First-principles data

1. Ir2Ge5 [C2/c, no. 15]: r2SCAN field gradient Vzz (Ir) 18.5 ×10²¹ V/m², field gradient's asymmetry (Ir) 0.60, quadrupole coupling size (Ir) 365 MHz, highest NQR line (Ir) 193 MHz
2. TaFe2Pt [I-4m2, no. 119]: r2SCAN field gradient Vzz (Ta) -2.82 ×10²¹ V/m², quadrupole coupling size (Ta) 216 MHz, highest NQR line (Ta) 46.3 MHz, field gradient Vzz (Pt) -2.91 ×10²¹ V/m², field gradient's asymmetry (Pt) 0.00
3. TlHgBr2F [P2_1/m, no. 11]: r²SCAN+rVV10 field gradient Vzz (Hg) -10.2 ×10²¹ V/m², field gradient's asymmetry (Hg) 0.53, quadrupole coupling size (Hg) 95.6 MHz, highest NQR line (Hg) 50.0 MHz
4. NpPtGa5 [P4/mmm, no. 123]: r2SCAN field gradient Vzz (Pt) -3.80 ×10²¹ V/m², field gradient's asymmetry (Pt) 0.58